First-principles data

Formula  Space group  Theory  Calculated band gap [eV]
RbLiSO  P3m1, No. 156  GW (G0W0@PBEsol)  2.76